At the MACE-MPA-0 (machine-learned potential) level, monoclinic NbW<sub>6</sub> (space group C2/m, monoclinic) shows a modulus of rigidity (Hill average) of 138.2 GPa, a polycrystalline Young's modulus (Hill) of 365.9 GPa, an isotropic Poisson ratio (VRH) of 0.324, a polycrystalline longitudinal sound velocity of 5.523 km s⁻¹, a transverse sound velocity v<sub>t</sub> of the polycrystalline aggregate of 2.818 km s⁻¹ and a Debye temperature Θ<sub>D</sub> from the average sound velocity of 370.7 K. According to PET-OMat-S (machine-learned potential), rhombohedral In<sub>7</sub>NAs<sub>6</sub> (space group R3m, rhombohedral) has a modulus of rigidity (Hill average) of 24.11 GPa, a polycrystalline Young's modulus (Hill) of 62.63 GPa, a c<sub>11</sub> of 84.36 GPa, a c<sub>12</sub> of 37.59 GPa, a c<sub>13</sub> of 29.79 GPa and a c<sub>33</sub> of 105.0 GPa. According to SevenNet-l3i5 (machine-learned potential), Fe2Al3Ga (space group Fd-3m) has a modulus of rigidity (Hill average) of 47.94 GPa, a polycrystalline Young's modulus (Hill) of 126.9 GPa, a c<sub>11</sub> of 202.3 GPa, a c<sub>12</sub> of 78.89 GPa, a c<sub>44</sub> of 40.48 GPa and an isotropic Poisson ratio (VRH) of 0.324. At the PET-OMat-S (machine-learned potential) level, WPt6Ti5 (space group Cmmm) shows a modulus of rigidity (Hill average) of 91.41 GPa, a polycrystalline Young's modulus (Hill) of 237.8 GPa, an isotropic Poisson ratio (VRH) of 0.301, a polycrystalline longitudinal sound velocity of 4.753 km s⁻¹, a transverse sound velocity v<sub>t</sub> of the polycrystalline aggregate of 2.536 km s⁻¹ and a Debye temperature Θ<sub>D</sub> from the average sound velocity of 338.2 K. At the MACE-MPA-0 (machine-learned potential) level, In3Al5PAs7 (space group R3m) shows a modulus of rigidity (Hill average) of 28.29 GPa, a polycrystalline Young's modulus (Hill) of 74.68 GPa, a c<sub>11</sub> of 116.1 GPa, a c<sub>12</sub> of 50.03 GPa, a c<sub>13</sub> of 40.91 GPa and a c<sub>33</sub> of 126.5 GPa. At the GGA-PBEsol level, hexagonal Al<sub>2</sub>O<sub>3</sub> (space group P6<sub>3</sub>/mmc, hexagonal) shows a modulus of rigidity (Hill average) of 115.2 GPa, a polycrystalline Young's modulus (Hill) of 294.7 GPa, a c<sub>11</sub> of 377.4 GPa, a c<sub>12</sub> of 217.1 GPa and a c<sub>13</sub> of 106.5 GPa. Measurements on Al2O3 (corundum, R-3c) find a shear modulus of 163 GPa (polycrystal, 298 K). Measurements on Al2O3 (α (corundum), R-3c) find a Young's modulus of 386 GPa (ceramic, 99.9% pure). According to MACE-MPA-0 (machine-learned potential), tetragonal FeCo<sub>2</sub>Pd (space group P4/mmm, tetragonal) has a modulus of rigidity (Hill average) of 84.09 GPa, a polycrystalline Young's modulus (Hill) of 217.7 GPa, a c<sub>11</sub> of 241.5 GPa, a c<sub>12</sub> of 133.6 GPa, a c<sub>13</sub> of 145.6 GPa and a c<sub>33</sub> of 260.2 GPa. At the EAM (force field) level, Pt3Cu4 (space group R3m) shows a modulus of rigidity (Hill average) of 46.43 GPa, a polycrystalline Young's modulus (Hill) of 127.4 GPa, a c<sub>11</sub> of 247.7 GPa, a c<sub>12</sub> of 139.3 GPa, a c<sub>13</sub> of 113.5 GPa and a c<sub>33</sub> of 262.7 GPa.